DFT results

Task: estimate the SCAN result for TlSbGe2N4 in I-4.
Answer: calculated bandgap 0.0 eV

Q: What does r2SCAN+SOC give for Zn3SiS in P3m1?
A: The DOS near E_F (about ±0.2 eV) is 0.145 states/eV per atom.

Q: What does PBEsol give for ordered SrHf0.5Zr0.5O3 in P4/mcc (remark: doubtful: it includes the strain energy of another functional's geometry)?
A: The energy relative to the I4/m ordering is 0.335 meV per atom.

Q: What does GFN1-xTB (tight binding) give for α-titanium in P63/mmc (remark: without LO-TO splitting)?
A: The highest Γ-point phonon frequency is 305 cm-1.